Calculated properties

Compound & Space group & Method & Average bond length from Zr to its 2 closest atoms [Å] & Average bond length from Ti to its 2 closest atoms [Å] \\
\hline
Zr2TiO & C2/c & r2SCAN & 2.248 & 2.113 \\